Simulation summary

crystal & case & method & effective number of nearest neighbors of N & average bond length of N [Å] \\
\hline
(Zn, Zr) co-doped layered hexagonal GaN with 16.7% Zn and 16.7% Zr on the cation sites, layers held flat & +2% biaxial strain relative to the wurtzite phase's (0001) plane, one Ga$_{32}$Zn$_{8}$Zr$_{8}$N$_{48}$ SQS cell & r2SCAN+rVV10 & 3.4 & 1.946 \\
(Mg, W) co-doped layered hexagonal AlN with 6.25% Mg and 2.08% W on the cation sites, layers held flat & no applied stress, one SQS realization with cell contents Al$_{44}$Mg$_{3}$WN$_{48}$ & r2SCAN+rVV10 & 4.6 & 1.953 \\